Simulation summary

According to anisotropic Eliashberg theory in r2SCAN, titanium vanadium carbide (Ti2VC3) [Immm] has an anisotropic Eliashberg T_c (r2SCAN, with any spin-orbit correction) of 4.9 K.
At the r²SCAN level, a (011)-oriented surface of CsTlZnSiTe4 [Fdd2] shows a surface energy σ of 0.11 J m⁻².
According to r2SCAN+rVV10, Mg3H4O [Cmcm] has a total magnetic moment per atom of 0.00 μB per atom.
At the r2SCAN, from the Fermi surface level, gold zinc silicide (Au5ZnSi) [P4/mmm] shows a direction-averaged plasma frequency of 7.35 eV.
At the r2SCAN+rVV10 level, TlGeTe2 [P2_1/c] shows a shear modulus of 10 GPa and a Young modulus of 26 GPa.
According to r2SCAN, intrinsic part, bands filled at 300 K, IrGaGe [P4mm] has a r2SCAN SHC of 716 ħ/e S/cm and a r2SCAN spin Hall conductivity with spin polarization parallel to the spin current of 18 ħ/e S/cm.
At the Boltzmann equation in the hybrid HSE06 level, indium molybdenum oxide (InMoO3) [R3c] (temperature: 300) (remark: without scattering by spins) shows an orientationally averaged κ_ph at T = 300 K from the BTE with HSE06 force constants of 16.49 W/(m·K), a phonon thermal conductivity κ_ph in the direction where it is lowest, from the Boltzmann equation with HSE06 at 300 K of 16.21 W/(m·K) and an anisotropy factor κ_lat(max)/κ_lat(min) at T = 300 K from the BTE with the HSE06 hybrid functional of 1.03.
According to r²SCAN, LiBePS4 [I-4] has a crystallographic density D_x of 2.17 g/cm3, an energy above the lowest-energy combination of other phases of 2 meV/atom and an E_coh of 3.78 eV atom⁻¹.
According to r2SCAN+U, zinc iron oxide (ZnFe2O3) [F222] has a mean atomic volume of 12.2 Å³ per atom.
At the r²SCAN level, a (100)-oriented surface of scandium aluminum oxide (Sc3Al5O12) [Ia-3d] (remark: may be polar) shows a surface energy σ of 2.57 J m⁻².
According to r2SCAN, quasi-harmonic to first order, Ni2B [I4/mcm] has a direction-averaged linear expansion coefficient α_L(300 K) computed with the r2SCAN functional of 10.3 10⁻⁶/K, a mean α_L (r²SCAN, 300–1000 K) of 11.8 10⁻⁶/K, an average Grüneisen parameter at 300 K (r2SCAN) of 2.02 and a (∂P/∂T)_V at 300 K (r2SCAN) of 8.20 MPa/K.
According to r2SCAN+rVV10, magnesium lead arsenide (Mg2PbAs2) [Pnma] has an E_f of -0.48 eV atom⁻¹.